DFT results

At the r²SCAN+rVV10 level, the etch step (*O)2SiCl2 + HCl(g) → (*O)SiCl3 + *OH (HCl breaking the Si-O back bond; once the site has reacted with 1 HCl) on α-cristobalite SiO2 cut along the (101) plane and hydroxylated to 4.9 Q³ Si–OH groups per nm² (1.63 nm² cell) (remark: charges from the smooth valence density) shows a Bader charge of the reacting Si atom at the transition state of 3.01 e, a Bader charge of the reacting O atom at the transition state of -1.54 e, a Bader charge of the reacting Cl atom at the transition state of -0.65 e and a Bader charge of the reacting H atom at the transition state of 0.63 e.